Crystal, Symmetry, Case, Theory, Remark, Result
silicon, Fd3̄m, "Ge on Si's site at the 90° Shockley partial, Burgers vector 1/6⟨112⟩, line along ⟨110⟩, glide plane (111), core structure: glide set, with the single-period reconstruction, one defect per 15.4 Å of line", r²SCAN, -, "nearest-neighbour distance of Ge in the bulk, charge state 0 2.39 Å; Lowdin charge of Ge, bulk defect in charge state 0 -0.08 e; defect-induced volume change upon relaxation in the bulk, charge 0 2.2 Å³"
InAlP₂, P4̄m2, "O_P center, under the most favourable growth conditions for the dopant, Δμ_O = -5.02 eV and Δμ_P = -0.76 eV relative to the elemental phases", r²SCAN with HSE06 band edges, not checked against measurements, E_form at the VBM (q = +1) 1.79 eV; E_form at the VBM (q = 0) 2.92 eV; E_form at the VBM (q = -1) 3.87 eV; midgap formation energy 2.74 eV
amorphous In-Ga-Zn oxide (In:Ga:Zn = 3:1:1), -, "In atom (bonded to 5 O; 3.80 Å from the defect) at an O vacancy holding one H (charge -1; as H on metal; the missing O was bonded to 2 In and 2 Zn; nearest metals Zn at 1.8 Å, Zn at 1.9 Å, In at 2.1 Å, In at 2.6 Å and Zn at 3.7 Å)", HSE06 on r²SCAN geometries, "such values missed their lab check, which had only other elements; a learned potential made the glass; it may ionize in a larger cell; metals trap two of the electrons, and in HSE06 such forms are almost never as stable as charge +1", C_Q(¹¹⁵In) 125 MHz
"In-Ga-Zn oxide (amorphous, 3:2:1 metal atomic ratio)", -, "Ga atom (bonded to 4 O; 2.49 Å from the defect) at an O vacancy holding two H (charge +2; as one H on metal and a hydroxyl; the missing O was bonded to 3 In and 1 Ga; nearest metals In at 2.1 Å, In at 2.2 Å, Ga at 2.4 Å, In at 2.4 Å and Ga at 3.7 Å)", r²SCAN, "not checked against measurements; a learned potential made the glass; without the cell's charged background, about 0.2 eV higher per unit of positive charge; with the core hole its sign may differ", initial-state gallium 1s core-electron binding energy minus its mean value in the film without defects -0.10 eV; defect-induced initial-state shift in the Ga 1s binding energy of the same atom 0.44 eV